[r²SCAN+D3(BJ)] α-As2Se3, +2.25% biaxial strain in the (010) plane, other dimensions held: calculated smallest direct gap = 1.773 eV; vs lab value: unstrained As2Se3 (phase not stated): smallest direct gap 2.2 eV (single crystal, optical absorption and photoconduction)
[LDA] VRu2Si (Fm-3m), at 7.5 GPa (remark: not the ground state): density of states within about 0.2 eV of the Fermi level = 1.017 states/eV per atom, mean Fermi velocity = 1.944 10⁵ m/s, spin polarisation near the Fermi level = 37.69 %, largest spin moment on one atom = 0.499 μB
[LDA] Y6N3S2O (C2/m) (remark: doubtful: it includes the strain energy of another functional's geometry): energy of formation = -2.32 eV/atom
[PBEsol] intermetallic ScTiIr (P-62m): density of states within about 0.2 eV of the Fermi level = 1.221 states/eV per atom, shear modulus (Hill average) = 33.72 GPa, Young's modulus (Hill average) = 93.84 GPa, elastic constant C11 = 190.6 GPa, elastic constant C12 = 137.8 GPa, elastic constant C13 = 110.8 GPa
[HSE06] intermetallic Ca2Rh3Ni (R-3m), -1% uniaxial strain along [1-100]: density of states within about 0.2 eV of the Fermi level = 0.572 states/eV per atom, energy relative to the unstrained cell = 0.767 meV/atom, uniaxial stress, positive in tension = -1.489 GPa
[HSE06] tungsten sulfide (WS2) (P6_3/mmc), on the lattice of WSe2: calculated band gap = 0.98 eV; vs lab value: unstrained WS2 (2H, P63/mmc): band gap 1.4 eV (bulk, indirect)
[PBEsol] nickel gallium germanide (NiGaGe) (P4/nmm) (remark: without LO-TO splitting): top optical phonon = 265 cm-1
[mBEEF] TiSiO4 (F-43m): volume = 20.2 Å³/atom